O interstitial near the amorphous ZrO2/amorphous Al2O3 interface, 2.7 Å deep in amorphous Al2O3 measured from interface 1, +2 state with 1 Al and 1 O neighbours, -2 state with 2 Al and 1 Zr neighbours / r²SCAN (remark: one site in one model; a metastable level in HSE06; the same calculation in HSE06 missed its lab check) / transition level above valence band of amorphous ZrO2 (+2/+1): 0.69 eV / transition level above valence band of amorphous ZrO2 (+1/0): 0.39 eV
O interstitial near the amorphous ZrO2/amorphous SiO2 interface, site in a-ZrO2 at 0.6 Å from interface no. 1, bound to 2 O in the +2 state and to 2 Si plus 1 Zr in the -2 state / TASK (remark: one site in one model; one charge is only metastable; the defect moves or rebonds away from this site; its depth differs with its charge; the same calculation in HSE06 missed its lab check) / transition level above valence band of amorphous ZrO2 (+2/+1): -0.75 eV